{"formula": "orthorhombic AgFeH4", "sg": "#65", "xc": "rev-vdW-DF2", "density [g/cm³]": 5.574, "mean distance to the nearest neighbour [Å]": 1.708, "lattice constant a [Å]": 6.007, "lattice constant b [Å]": 6.326, "lattice constant c [Å]": 2.630, "mean distance from the Ag site to its 4 nearest neighbours [Å]": 1.882}
{"formula": "Ga3Al2P5", "sg": "R3m", "xc": "DFT-PBE", "density [g/cm³]": 3.324, "mean distance to the nearest neighbour [Å]": 2.383, "lattice constant a [Å]": 3.895, "lattice constant c [Å]": 47.68, "mean distance from the P site to its 4 nearest neighbours [Å]": 2.385}
{"formula": "tetragonal CrFeSe2", "sg": "#115", "xc": "rev-vdW-DF2", "density [g/cm³]": 5.904, "mean distance to the nearest neighbour [Å]": 2.385, "lattice constant a [Å]": 3.583, "lattice constant c [Å]": 5.823, "mean distance from the Cr site to its 8 nearest neighbours [Å]": 2.460}
{"formula": "GaSe", "sg": "P63/mmc", "xc": "PBE+D3(BJ)", "density [g/cm³]": 5.004, "mean distance to the nearest neighbour [Å]": 2.658, "lattice constant a [Å]": 4.604, "lattice constant c [Å]": 5.376, "shortest distance from Ga to another atom [Å]": 2.658, "experiment": "GaSe (hexagonal): density = 5.03 g/cm³ (300 K)"}